First-principles data

crystal	case	theory	remark	free-surface segregation energy from a substitutional site in bulk Rh (negative if bound) (solute at its most stable site on either fracture surface) [eV]
S at the Σ9 (114)[1-10] symmetric tilt grain boundary in fcc Rh	one solute atom per 1.23 nm²	DFT-r2SCAN	not checked against measurements; the host has moments that may be an artifact; the fracture surfaces are metastable	-4.07